- rhombohedral Ca₂Pt₃O₈ in R-3m, rhombohedral, temperature: 300: Boltzmann equation in PET-MAD, on a structure that the potential relaxed and DFT didn't share of the lattice thermal conductivity that is tunnelling between modes at 300 K by the Boltzmann equation in a learned potential 1.13 %, share of the heat-carrying phonons' scattering that is by four-phonon collisions at 300 K by the Boltzmann equation in a learned potential 3.4 %, free path beyond which half of the heat is carried at 300 K by the Boltzmann equation in a learned potential 103.7 nm, lattice thermal conductivity along a at 300 K by the Boltzmann equation in a learned potential 26.53 W/(m K), lattice thermal conductivity along b at 300 K by the Boltzmann equation in a learned potential 26.53 W/(m K), lattice thermal conductivity along c at 300 K by the Boltzmann equation in a learned potential 12.95 W/(m K)
- triclinic TiSnF₆ in P1, triclinic: DFT-r2SCAN shear modulus 12 GPa, Young's modulus 28 GPa
- orthorhombic hafnium carbodiimide (Hf(CN₂)₂) in Pbcn, orthorhombic: r2SCAN+rVV10 strength per volume of all the infrared lines between 1800 and 2500 cm⁻¹ 130.67 km/mol per Å³
- tetragonal MgHg₄S₅ in I-4m2, tetragonal: r2SCAN+rVV10 bulk modulus 62 GPa
- cubic zinc thioaluminate (ZnAl₂S₄) in Fd-3m, cubic: G0W0@r2SCAN (with r2SCAN's spin-orbit coupling added) computed least direct gap by G0W0 with spin-orbit coupling 4.00 eV, computed excess of the least direct gap over the band gap by G0W0 with spin-orbit coupling 0.00 eV
- InGa3Al3 in I4mm: DFT-r2SCAN net moment 0.0 μB per atom
- orthorhombic NaLiCa₄Sb₂O₂ in Pmm2, orthorhombic: DFT-HSE06 computed least direct gap 1.57 eV
- zinc-blende gallium phosphide in F-43m, cubic: r2SCANh static permittivity 11 [experiment: static permittivity = 11.1 (zincblende, 298 K)]
- tetragonal sodium hydrosulfide (NaSH) in P4/nmm, tetragonal: vdW-DF-cx volume 20 Å³ per atom
- trigonal Sc₄SbSeBr₄ in P-3m1, trigonal: DFT-r2SCAN volume 26 Å³ per atom
- Ti8O5N3F8 in P4/mmm: DFT-PBEsol bulk modulus 211 GPa
- trigonal AgScS₂ in P-3m1, trigonal: r2SCAN+rVV10 net moment 0.0 μB per atom
- Cu4Hg2Zn in R-3, (02-21) surface: DFT-r2SCAN surface energy 1.0 J/m²
- Mg4B2O3 in P-3m1: DFT-r2SCAN width of the clear window above the lowest plasmon 0.35 eV, width of the hyperbolic range of photon energy 0.78 eV, chroma C* 9, lightness L* 57, redness a* -9, yellowness b* -3
- triclinic Cd₂GeSiAs₂P₂ in P1, triclinic: DFT-HSE06 computed least direct gap 1.55 eV
- orthorhombic CdIn₂GeN₄ in Pmn2₁, orthorhombic, temperature: 300, mass of: Ge, mass: 115.0: Boltzmann equation in r2SCAN, with Ge's mass set to 115 share of the lattice thermal conductivity that is tunnelling between modes at 300 K by the Boltzmann equation in r2SCAN, with one element's mass changed 0.39 %, share of the heat-carrying phonons' scattering that is by four-phonon collisions at 300 K by the Boltzmann equation in r2SCAN, with one element's mass changed 4.3 %, free path beyond which half of the heat is carried at 300 K by the Boltzmann equation in r2SCAN, with one element's mass changed 239.4 nm, lattice thermal conductivity along a at 300 K by the Boltzmann equation in r2SCAN, with one element's mass changed 32.64 W/(m K), lattice thermal conductivity along b at 300 K by the Boltzmann equation in r2SCAN, with one element's mass changed 30.00 W/(m K), lattice thermal conductivity along c at 300 K by the Boltzmann equation in r2SCAN, with one element's mass changed 34.16 W/(m K)
- HfBeBC in P-3m1: DFT-r2SCAN resistivity at 300 K of a square wire 8 nm wide in r2SCAN 51.3 μΩ cm
- orthorhombic Cs₂TlCdGaTe₄ in P2₁2₁2₁, orthorhombic, temperature: 300: DFT-r2SCAN lattice thermal conductivity along c at 300 K by the Boltzmann equation in r2SCAN 0.17 W/(m K)
- TiSn2O4 in Pbam: r2SCAN+rVV10 energy of formation -2.3 eV per atom
- hexagonal LaAuGe in P6₃mc, hexagonal: DFT-r2SCAN energy of formation -1.0 eV per atom
- orthorhombic CsBaCrN₃ in Cmce, orthorhombic: DFT-HSE06 computed least direct gap 1.63 eV
- tetragonal Cs₂PbSi in I4₁/a, tetragonal: DFT-HSE06 computed least direct gap 1.28 eV, computed band gap with spin-orbit coupling 1.13 eV, density 4.78 g/cm³, energy above competing phases 15 meV/atom
- cubic Cs₃AsS₃ in P2₁3, cubic: DFT-HSE06 computed least direct gap 3.38 eV
- orthorhombic WMoTe₂S₂ in Pmn2₁, orthorhombic: Boltzmann equation in r2SCAN+rVV10 share of the lattice thermal conductivity that is tunnelling between modes at 300 K by the Boltzmann equation in r2SCAN 0.00 %, mean width of the phonons, as a share of their frequency, in r2SCAN with dispersion forces at 300 K 0.6 %
- hexagonal CaMg₂P₂ in P6₃/mmc, hexagonal: DFT-r2SCAN density 2.30 g/cm³, energy above competing phases 57 meV/atom, cohesive energy 3.55 eV/atom
- trigonal Sr₃Ga₂Ge₄ in P31m, trigonal: DFT-r2SCAN bulk modulus 51 GPa
- tetragonal Cu₅NiGa₂S₈ in P-42m, tetragonal: DFT-r2SCAN computed band gap 0.0 eV
- Sc3InTe6 in R3: DFT-r2SCAN density 5.41 g/cm³, energy above competing phases 70 meV/atom, cohesive energy 3.94 eV/atom
- Sr2Ga2O5 in Ima2: DFT-HSE06 computed least direct gap 3.46 eV, density 5.50 g/cm³, energy above competing phases 45 meV/atom
- Ba4SrFeSb2O12 in Aea2: r2SCAN+U energy of formation -2.5 eV per atom
- (10-12)-oriented hexagonal Mg₂ZnN₂ surface in P6₃/mmc, hexagonal: DFT-r2SCAN surface energy 1.6 J/m²
- orthorhombic ZnZr₆S₄ in Cmcm, orthorhombic: DFT-r2SCAN density 5.97 g/cm³, energy above competing phases 86 meV/atom, cohesive energy 5.64 eV/atom, states at Fermi level 0.53 per eV per atom